DFT results

When MgZrCuAg in F-43m is calculated with PBEsol, the elastic constant C44 is 60.53 GPa, the Drude plasma energy (mean over directions) is 4.116 eV, the resistivity times mean free path, ρλ (mean over directions) is 15.46 10⁻¹⁶ Ω m², the Poisson's ratio (Hill average) is 0.326, the longitudinal speed of sound in a polycrystal is 4.851 km/s and the transverse speed of sound in a polycrystal is 2.466 km/s.
We ran PET-OMAD-S (machine-learned potential) on Cu4KS3 in P4/mmm and found that its elastic constant C44 is 15.42 GPa, its Poisson's ratio (Hill average) is 0.344, its longitudinal speed of sound in a polycrystal is 3.897 km/s, its transverse speed of sound in a polycrystal is 1.899 km/s and its elastic Debye temperature is 248.2 K.
We ran r2SCAN on FeSi in Pm-3m (at 12 GPa) and found that its elastic constant C44 is 146.7 GPa, its Poisson's ratio (Hill average) is 0.287, its longitudinal speed of sound in a polycrystal is 8.704 km/s, its transverse speed of sound in a polycrystal is 4.759 km/s and its elastic Debye temperature is 739.5 K. Experiment gives FeSi (epsilon, P213) at ambient pressure a Debye temperature of 494 K (from Mössbauer f-factor, 300-850 K, Mössbauer spectroscopy).
When C2SSeZr4 in P-6m2 is calculated with MACE-MPA-0 (machine-learned potential), the elastic constant C44 is 103.0 GPa, the Poisson's ratio (Hill average) is 0.246, the longitudinal speed of sound in a polycrystal is 6.747 km/s, the transverse speed of sound in a polycrystal is 3.917 km/s and the elastic Debye temperature is 513.0 K.
When Al5P4Sb in R3m is calculated with PET-MAD-S 1.6 (machine-learned potential), the elastic constant C44 is 37.13 GPa, the Poisson's ratio (Hill average) is 0.266, the Vickers hardness (empirical estimate) is 6.079 GPa, the longitudinal speed of sound in a polycrystal is 6.647 km/s, the transverse speed of sound in a polycrystal is 3.753 km/s and the elastic Debye temperature is 442.8 K.
We ran SevenNet-l3i5 (machine-learned potential) on Ag2CuS4Si in I-4 and found that its elastic constant C44 is 17.65 GPa, its Poisson's ratio (Hill average) is 0.405, its longitudinal speed of sound in a polycrystal is 4.382 km/s, its transverse speed of sound in a polycrystal is 1.753 km/s and its elastic Debye temperature is 215.9 K.
When In2O5Sr2 in I-42m is calculated with MACE-MPA-0 (machine-learned potential), the elastic constant C44 is 39.17 GPa, the Poisson's ratio (Hill average) is 0.352, the longitudinal speed of sound in a polycrystal is 5.054 km/s, the transverse speed of sound in a polycrystal is 2.414 km/s and the elastic Debye temperature is 315.9 K.
When AlCuNiTa in F-43m is calculated with PBEsol, the elastic constant C44 is 93.50 GPa, the Poisson's ratio (Hill average) is 0.362, the longitudinal speed of sound in a polycrystal is 5.144 km/s, the transverse speed of sound in a polycrystal is 2.390 km/s and the elastic Debye temperature is 338.1 K.
We ran PET-OMat-S (machine-learned potential) on Ge2PW6 in P-62m and found that its elastic constant C44 is 96.20 GPa, its Poisson's ratio (Hill average) is 0.356, its longitudinal speed of sound in a polycrystal is 4.760 km/s, its transverse speed of sound in a polycrystal is 2.252 km/s and its elastic Debye temperature is 305.1 K.
We ran PET-OMat-S (machine-learned potential) on Br2Cl4Cs2Mn in I4/mmm and found that its elastic constant C44 is 4.63 GPa, its Poisson's ratio (Hill average) is 0.284, its longitudinal speed of sound in a polycrystal is 2.087 km/s, its transverse speed of sound in a polycrystal is 1.146 km/s and its elastic Debye temperature is 117.6 K.
We ran PET-OMAD-S (machine-learned potential) on Ba2CuIO2 in R-3m and found that its elastic constant C44 is 10.73 GPa, its Poisson's ratio (Hill average) is 0.355, its longitudinal speed of sound in a polycrystal is 3.382 km/s, its transverse speed of sound in a polycrystal is 1.605 km/s and its elastic Debye temperature is 179.1 K.
We ran EAM (force field) on Ta3WZr2 in R-3m (remark: doubtful: it relaxed to a cell whose proportions differ from the given one's by over 8%) and found that its elastic constant C44 is 48.75 GPa, its Poisson's ratio (Hill average) is 0.336, its longitudinal speed of sound in a polycrystal is 4.298 km/s, its transverse speed of sound in a polycrystal is 2.138 km/s and its elastic Debye temperature is 263.9 K.
When Mg5SeTe4 in I-4m2 is calculated with MACE-MPA-0 (machine-learned potential), the elastic constant C44 is 17.74 GPa, the Poisson's ratio (Hill average) is 0.348, the longitudinal speed of sound in a polycrystal is 3.938 km/s, the transverse speed of sound in a polycrystal is 1.900 km/s and the elastic Debye temperature is 198.9 K.
We ran MACE-MPA-0+D3(BJ) (machine-learned potential) on NaIrS2 in R-3m and found that its elastic constant C44 is 35.69 GPa, its Poisson's ratio (Hill average) is 0.262, its longitudinal speed of sound in a polycrystal is 4.519 km/s, its transverse speed of sound in a polycrystal is 2.564 km/s and its elastic Debye temperature is 330.0 K.
We ran SevenNet-l3i5 (machine-learned potential) on CoO6Sn2Zn in R3 and found that its elastic constant C44 is 23.66 GPa, its Poisson's ratio (Hill average) is 0.375, its longitudinal speed of sound in a polycrystal is 5.395 km/s, its transverse speed of sound in a polycrystal is 2.410 km/s and its elastic Debye temperature is 355.1 K.
We ran PBEsol on NbNiCuAl in F-43m and found that its elastic constant C44 is 89.21 GPa, its Poisson's ratio (Hill average) is 0.365, its longitudinal speed of sound in a polycrystal is 5.845 km/s, its transverse speed of sound in a polycrystal is 2.697 km/s and its elastic Debye temperature is 381.2 K.